TlAg2PdBr8 in P2/m; r2SCAN+rVV10; saturation magnetic polarisation Js: 0.035 T; spin polarisation at the Fermi level: 88 %
Si in P2₁/m; DFT (r2SCAN); nearest-neighbour spacing d(Si–Si): 2.33 Å
La3Mg3Ni2 in C2/m; DFT (r2SCAN); interband ε2 at 0.5 eV: 66; interband ε2 at 0.75 eV: 47; interband ε2 at 1 eV: 41; interband ε2 at 1.25 eV: 26; interband ε2 at 1.5 eV: 21; interband ε2 at 2 eV: 18
ScCoGa₅ in P4/mmm; DFT (r2SCAN) (remark: metallic, and in good metals electrons carry most of the heat); bulk modulus divided by modulus of rigidity: 1.74; P-wave velocity VP: 5.22 km/s; shear sound velocity: 2.98 km/s; average sound speed v_avg: 3.31 km/s; characteristic Debye temperature Θ: 393 K; minimum lattice thermal conductivity: 0.99 W/(m·K)
Fe₂InO₄ in Cm; hybrid DFT (HSE06); theoretical energy gap: 0.65 eV
Ta₂WCu in P4/mmm; DFT (r2SCAN); tantalum 5d density of states at the Fermi energy per eV per tantalum atom: 1.07; tungsten 5d density of states at the Fermi energy per eV per tungsten atom: 0.67; copper 3d density of states at the Fermi energy per eV per copper atom: 0.25
Ba7BrClF12 in P-6; r2SCAN with spin–orbit coupling; spin-orbit splitting energy Δ0 of the valence band: 0.41 eV; VB spin splitting: 0.00 meV; conduction-band spin splitting: 0.00 meV
Sr₂CuAsN in P2₁/m; DFT (r2SCAN); strontium 4d density of states at the Fermi energy per eV per strontium atom: 0.14; copper 3d density of states at the Fermi energy per eV per copper atom: 0.44; arsenic 4s density of states at the Fermi energy per eV per arsenic atom: 0.025; arsenic 4p density of states at the Fermi energy per eV per arsenic atom: 0.56; nitrogen 2p density of states at the Fermi energy per eV per nitrogen atom: 0.64
Ba2HfS4 in I4/mmm; r2SCAN+rVV10; elastic stiffness C11: 136 GPa; elastic stiffness C12: 26.4 GPa; elastic stiffness C13: 32.2 GPa; elastic stiffness C33: 123 GPa; elastic stiffness C44: 23.8 GPa; elastic stiffness C66: 29.8 GPa
Ba₂Zn₂Sb₂O in P6₃/mmc; r2SCAN+rVV10; ab-plane hole mass: 0.25 m_0; effective hole mass along the crystallographic c axis: 0.87 m_0
Ca₂Mg₅Zn₅ in Pmmm; DFT (r2SCAN); elastic stiffness C11: 117 GPa; elastic stiffness C12: 19.0 GPa; elastic stiffness C13: 17.7 GPa; elastic stiffness C22: 91.0 GPa; elastic stiffness C23: 22.3 GPa; elastic stiffness C33: 87.3 GPa
CsInMo₂O₈ in P-3m1; DFT (r2SCAN); per-atom electron population of the occupied Cs(5p) states: 6.0; Cs 5p-band center vs. VBM (occupied states): -5.30 eV; per-atom electron population of the occupied In(5s) states: 0.5; In 5s-band center vs. VBM (occupied states): -5.35 eV; per-atom electron population of the occupied In(5p) states: 0.7; In 5p-band center vs. VBM (occupied states): -3.57 eV
C₁₂H₁₀Br₂ in C2/c; r2SCAN+rVV10; elastic stiffness C44: 7.9 GPa; elastic stiffness C55: 9.3 GPa; elastic stiffness C66: 2.4 GPa; elastic stiffness C15: 5.3 GPa; elastic stiffness C25: -2.2 GPa; elastic stiffness C35: 1.5 GPa
La₃NiSn₂ in Pnma; DFT (r2SCAN); density of states at the Fermi energy including spin-orbit interaction: 0.37 per eV per atom
MoNi2Pt in Pnma; DFT (r2SCAN); dNN(Mo–Ni): 2.47 Å; dNN(Ni–Pt): 2.57 Å
Co5Rh in Amm2; DFT (r2SCAN); ρλ along the worst axis: 10.2 ×10⁻¹⁶ Ω m²; transport spin polarization Pt: 48 %